DFT (r2SCAN) run on Ti at the W Σ3 (111) symmetric tilt GB with [1-10] tilt axis (bcc), one solute per 0.70 nm² of boundary area (remark: this method missed its lab check) finished: segregation energy at the most stable site, relative to a substitutional site in bulk W (negative = favorable segregation) = 0.07 eV